r2SCAN + T-matrix and Boltzmann transport gives a sodium-for-gallium substitution (Na_Ga) in gallium(III) phosphide (GaP) (charge state -2, free-carrier scattering neglected, defect concentration 1 × 10²⁰ cm⁻³) (remark: this method missed its lab check on dopants that give free carriers; the defect's scattering is probably a little low) an average rate of phonon scattering by defects at 0.5 THz from bond-stiffness changes alone of 0.052 ns⁻¹, an average rate of phonon scattering by defects at 1 THz from bond-stiffness changes alone of 1.2 ns⁻¹, an average rate of phonon scattering by defects at 1.5 THz from bond-stiffness changes alone of 38 ns⁻¹, an average rate of phonon scattering by defects at 2 THz from bond-stiffness changes alone of 78 ns⁻¹ and an average rate of phonon scattering by defects at 3 THz from bond-stiffness changes alone of 84 ns⁻¹.
r2SCAN + T-matrix and Boltzmann transport gives a boron-for-gallium substitution (B_Ga) in β-gallia (C2/m, monoclinic) (B shifted from the tet. Ga position on relaxation, uncharged, defect conc. 1E20 cm-3) (remark: this method missed its lab check) an average rate of phonon scattering by defects at 1.5 THz from bond-stiffness changes alone of 1.5 ns⁻¹, an average rate of phonon scattering by defects at 2 THz from bond-stiffness changes alone of 5.2 ns⁻¹, an average rate of phonon scattering by defects at 3 THz from bond-stiffness changes alone of 31 ns⁻¹, an average rate of phonon scattering by defects at 4 THz from bond-stiffness changes alone of 57 ns⁻¹ and an average rate of phonon scattering by defects at 6 THz from bond-stiffness changes alone of 79 ns⁻¹.
HSE06 (partly with r2SCAN force constants) + T-matrix and Boltzmann transport gives a tungsten-for-boron substitution (W_B) in zinc-blende boron phosphide (F-43m, cubic) (q = +1, S = 2/2, without phonon–carrier scattering, n_def = 1×10²⁰ cm⁻³) (remark: the same calculation in r2SCAN missed its lab check on dopants that give free carriers; leaves out scattering by the defect's spin or reorientation; from a small supercell, whose images affect the defect strongly) an average rate of phonon scattering by defects at 1.5 THz from bond-stiffness changes alone of 0.16 ns⁻¹, an average rate of phonon scattering by defects at 2 THz from bond-stiffness changes alone of 0.52 ns⁻¹, an average rate of phonon scattering by defects at 3 THz from bond-stiffness changes alone of 3.0 ns⁻¹, an average rate of phonon scattering by defects at 4 THz from bond-stiffness changes alone of 12 ns⁻¹, an average rate of phonon scattering by defects at 6 THz from bond-stiffness changes alone of 260 ns⁻¹ and an average rate of phonon scattering by defects at 8 THz from bond-stiffness changes alone of 190 ns⁻¹.
HSE06 (partly with r2SCAN force constants) + T-matrix and Boltzmann transport gives boron in an interstitial position (B_i) in zinc-blende Ge0.5Si0.5 (ordered cell, defect charge +1, defect density 1e20 cm⁻³, scattering by free carriers not included) (remark: the same calculation in r2SCAN missed its lab check on dopants that give free carriers; from a small supercell, whose images affect the defect strongly; the real, disordered material conducts heat much less well) an average rate of phonon scattering by defects at 0.5 THz from bond-stiffness changes alone of 0.0011 ns⁻¹, an average rate of phonon scattering by defects at 1 THz from bond-stiffness changes alone of 0.027 ns⁻¹, an average rate of phonon scattering by defects at 1.5 THz from bond-stiffness changes alone of 0.21 ns⁻¹, an average rate of phonon scattering by defects at 2 THz from bond-stiffness changes alone of 1.3 ns⁻¹, an average rate of phonon scattering by defects at 3 THz from bond-stiffness changes alone of 36 ns⁻¹ and an average rate of phonon scattering by defects at 4 THz from bond-stiffness changes alone of 94 ns⁻¹.
r2SCAN + T-matrix and Boltzmann transport gives a molybdenum-for-aluminum substitution (Mo_Al) in alpha-aluminium oxide (neutral charge state, spin moment 3 μB, defect density 1×10²⁰ cm⁻³) (remark: this method missed its lab check; leaves out scattering by the defect's spin or reorientation) an average rate of phonon scattering by defects at 2 THz from bond-stiffness changes alone of 0.30 ns⁻¹, an average rate of phonon scattering by defects at 3 THz from bond-stiffness changes alone of 1.6 ns⁻¹, an average rate of phonon scattering by defects at 4 THz from bond-stiffness changes alone of 5.0 ns⁻¹, an average rate of phonon scattering by defects at 6 THz from bond-stiffness changes alone of 24 ns⁻¹, an average rate of phonon scattering by defects at 8 THz from bond-stiffness changes alone of 49 ns⁻¹ and an average rate of phonon scattering by defects at 12 THz from bond-stiffness changes alone of 100 ns⁻¹.
HSE06 (partly with r2SCAN force constants) + T-matrix and Boltzmann transport predicts that a silicon-for-zinc substitution (Si_Zn) in zinc(II) oxide (ZnO) (charge state +2, free-carrier scattering neglected, defect concentration 1 × 10²⁰ cm⁻³) (remark: the same calculation in r2SCAN missed its lab check on dopants that give free carriers; the defect's scattering is probably a little low) has an average rate of phonon scattering by defects at 1.5 THz from bond-stiffness changes alone of 1.3 ns⁻¹, an average rate of phonon scattering by defects at 2 THz from bond-stiffness changes alone of 4.7 ns⁻¹, an average rate of phonon scattering by defects at 3 THz from bond-stiffness changes alone of 72 ns⁻¹ and an average rate of phonon scattering by defects at 4 THz from bond-stiffness changes alone of 87 ns⁻¹.
r2SCAN + T-matrix and Boltzmann transport predicts that a magnesium-for-zinc substitution (Mg_Zn) in zinc(II) selenide (ZnSe) (neutral defects at 1e20 cm⁻³) (remark: this method missed its lab check) has an average rate of phonon scattering by defects at 0.5 THz from bond-stiffness changes alone of 0.0068 ns⁻¹, an average rate of phonon scattering by defects at 1 THz from bond-stiffness changes alone of 0.18 ns⁻¹, an average rate of phonon scattering by defects at 1.5 THz from bond-stiffness changes alone of 2.7 ns⁻¹, an average rate of phonon scattering by defects at 2 THz from bond-stiffness changes alone of 12 ns⁻¹ and an average rate of phonon scattering by defects at 3 THz from bond-stiffness changes alone of 3.3 ns⁻¹.
r2SCAN + T-matrix and Boltzmann transport predicts that substitutional antimony (Sb_Ge) in germanium (Ge) (charge state +1, free-carrier scattering neglected, defect concentration 1 × 10²⁰ cm⁻³) (remark: this method missed its lab check on dopants that give free carriers) has an average rate of phonon scattering by defects at 0.5 THz from bond-stiffness changes alone of 0.0012 ns⁻¹, an average rate of phonon scattering by defects at 1 THz from bond-stiffness changes alone of 0.024 ns⁻¹, an average rate of phonon scattering by defects at 1.5 THz from bond-stiffness changes alone of 0.24 ns⁻¹, an average rate of phonon scattering by defects at 2 THz from bond-stiffness changes alone of 3.4 ns⁻¹, an average rate of phonon scattering by defects at 3 THz from bond-stiffness changes alone of 5.1 ns⁻¹ and an average rate of phonon scattering by defects at 4 THz from bond-stiffness changes alone of 1.1 ns⁻¹.